According to DFT (LDA), a two-dimensional crystal of Ge<sub>2</sub>SSe (isotropic in-plane strain of +1.5%) has a calculated energy band gap of 1.15 eV.
According to PET-OMAD-S (machine-learned potential), Cs<sub>4</sub>AgInH<sub>8</sub> (Cmmm) has an atomic volume of 24.4 Å^3/atom.
At the DFT-PBE level, PbSi<sub>3</sub> (Fmm2) (remark: doubtful) shows a density of states within about 0.2 eV of the Fermi energy of 0.075 states/eV per atom.
At the SevenNet-l3i5+D3(BJ) (machine-learned potential) level, Sr<sub>2</sub>ScBiO<sub>6</sub> (P4/mmm) shows a lowest zone-center optical phonon frequency (negative if imaginary) of -74.01 cm⁻¹.
At the PBE+D3(BJ) level, β-tridymite SiO<sub>2</sub> (P6<sub>3</sub>/mmc) shows a calculated energy band gap of 5.46 eV. Experiment gives SiO2 (amorphous, fused silica) a band gap of 9.0 eV (298 K).
At the SCC-DFTB (tight binding) level, hcp Ag (-3% isotropic strain within the (0001) plane) shows a density of states within about 0.2 eV of the Fermi energy of 0.335 states/eV per atom, an average Fermi velocity of 11.84 10⁵ m/s, a total energy per atom referenced to zero strain of 13.30 meV/atom and an average of the two in-plane principal stresses (tension taken as positive) of -3.945 GPa.
According to rVV10, MoAsF (R3m) (under uniaxial strain of +2.25% in the [1-100] direction) (remark: doubtful) has a m<sub>h</sub>* (harmonic average over directions) of 1.830 m₀.
At the PET-OMat-S (machine-learned potential) level, Hf<sub>3</sub>MoN<sub>4</sub> (Cmmm) shows an atomic volume of 11.3 Å^3/atom.
According to DFT-r2SCAN, Sr3ZrSn2O9 (Cmmm) has an atomic volume of 13.7 Å^3/atom.
At the DFT (LDA) level, CuPH<sub>4</sub> (Cmmm) shows a DOS at E<sub>F</sub> of 0.145 states/eV per atom.
According to DFT-PBEsol, Ti<sub>4</sub>TaW<sub>3</sub>C<sub>4</sub> (Cm) has an atomic volume of 12.6 Å^3/atom.
According to DFT-HSE06, zinc blende CuBr has a calculated energy band gap of 2.13 eV. When CuBr (F-43m) is measured, the band gap is 2.94 eV (298 K).
According to DFT-PBEsol, TiCl<sub>2</sub> (P-3m1) has a density of states within about 0.2 eV of the Fermi energy of 0.763 states/eV per atom, an average Fermi velocity of 2.805 10⁵ m/s, a degree of spin polarisation around E<sub>F</sub> of 11.82 % and a maximum atom-resolved spin moment of 0.209 Bohr magnetons.
According to MACE-MPA-0 (machine-learned potential), V<sub>13</sub>Ni<sub>3</sub> (P4/mmm) has a second-order elastic constant C<sub>44</sub> of 62.74 GPa, a Voigt-Reuss-Hill Poisson ratio ν<sub>VRH</sub> of 0.369, a speed of sound (longitudinal, polycrystalline) of 6.358 km s⁻¹, a polycrystalline shear wave velocity of 2.897 km s⁻¹ and a θ<sub>D</sub> from elastic constants of 414.4 K.
According to DFT-PBE, GaAlO<sub>3</sub> (R32) (remark: doubtful: it includes the strain energy of another functional's geometry) has a formation energy from the elements of -2.35 eV atom⁻¹.
According to DFT-PBE, cubic BaZrO3 (Pm-3m) (-0.75% biaxial strain in the (001) plane) has a density of 6.107 g/cm³, an avg. NN distance r<sub>NN</sub> of 2.281 angstrom, a shortest Zr–neighbor distance in the first coordination shell of 2.102 angstrom, a largest Zr–ligand distance in the first coordination shell of 2.127 angstrom and a strain perpendicular to the (001) plane of 0.422 %. Measurements on unstrained BaZrO3 (Pm-3m) find a density of 6.26 g/cm³ (pycnometry).
At the rev-vdW-DF2 level, Zr<sub>2</sub>S<sub>3</sub>Se (P3m1) shows a density of 4.203 g/cm³, an avg. NN distance r<sub>NN</sub> of 2.587 angstrom, an a-axis lattice constant of 3.688 angstrom, a length of lattice vector c of 12.00 angstrom and a Zr-site bond length averaged over the 6 nearest neighbours of 2.599 angstrom.
According to PBEsol+D3(BJ), SrMg<sub>2</sub>As<sub>2</sub> (P-3m1) has an electron effective mass of 0.35 m₀.
According to GFN1-xTB (tight binding), a sheet of PtSSe (+3% biaxial strain in its plane) has a total energy per atom referenced to zero strain of 15.42 meV/atom and an average in-plane stress (tensile positive) of 2.045 N/m.
According to DFT-r2SCAN, Mn<sub>6</sub>GaSn (P-6m2) has a total magnetic moment per atom of 1.56 μB per atom.
According to DFT (LDA), Sn<sub>2</sub>GeSi<sub>5</sub> (P-42m) has a m<sub>h</sub>* (harmonic average over directions) of 0.163 m₀, an arithmetic mean of the Voigt and Reuss shear moduli of 51.19 GPa, a Young's modulus E in the Hill approximation of 125.7 GPa, a second-order elastic constant C<sub>11</sub> of 127.5 GPa, a second-order elastic constant C<sub>12</sub> of 51.06 GPa and a second-order elastic constant C<sub>13</sub> of 51.39 GPa.
According to PBE+D3(BJ), Sb<sub>2</sub>S<sub>2</sub>Te (I4/mmm) (remark: doubtful) has a density of states within about 0.2 eV of the Fermi energy of 0.137 states/eV per atom.
According to DFT-PBE, TiO<sub>2</sub> (Pnma) (-1% isotropic strain within the (010) plane) has a total energy per atom referenced to zero strain of 0.991 meV/atom and an average of the two in-plane principal stresses (tension taken as positive) of -0.561 GPa.
At the DFT-r2SCAN level, LiCaGaAs<sub>2</sub> (P3m1) (-3.6% isotropic strain within the (0001) plane) shows an atomic volume of 20.2 Å^3/atom.
According to r²SCAN+rVV10, Pb8SSe4Te3 (Pm) has a formation energy from the elements of -0.59 eV atom⁻¹.
At the DFT-PBE level, PtNi<sub>3</sub>Ti<sub>2</sub>Si<sub>2</sub> (Pm) (under uniaxial strain of +2.4% in the [001] direction) shows a density of states within about 0.2 eV of the Fermi energy of 0.462 states/eV per atom, a total energy per atom referenced to zero strain of 2.459 meV/atom and a uniaxial stress (tension positive) of 2.786 GPa.
According to PET-OMat-S (machine-learned potential), delta-AuSn (P6<sub>3</sub>/mmc) (+1% isotropic strain within the (10-10) plane) has a total energy per atom referenced to zero strain of 1.120 meV/atom and an average of the two in-plane principal stresses (tension taken as positive) of 0.791 GPa.
According to DFT-r2SCAN, SrHgF3 (R3c) has a density of states within about 0.2 eV of the Fermi energy of 0.394 states/eV per atom.
At the PET-OMat-S (machine-learned potential) level, Ru<sub>11</sub>Rh (Amm2) shows an atomic volume of 13.8 Å^3/atom.
At the DFT-PBEsol level, CaPbHf<sub>2</sub>O<sub>6</sub> (Amm2) shows a density of 8.697 g/cm³, an avg. NN distance r<sub>NN</sub> of 2.120 angstrom, an a-axis lattice constant of 4.085 angstrom, a b-axis lattice constant of 8.047 angstrom, a length of lattice vector c of 8.135 angstrom and a minimum nearest-neighbour distance for Pb of 2.456 angstrom.
At the DFT-r2SCAN level, BaGd (Pm-3m) (+2% equibiaxial strain in (001), other strain components zero) shows an average Fermi velocity of 3.894 10⁵ m/s and a maximum atom-resolved spin moment of 7.033 Bohr magnetons.
At the DFT-PBE level, a sheet of H2ZnO2 (+1% biaxial strain in its plane) shows a VBM depth below vacuum of 3.88 eV.